Within DFT-PBEsol, CaS<sub>3</sub> (P-42<sub>1</sub>m) is found to have a formation energy per atom of -1.02 eV/atom.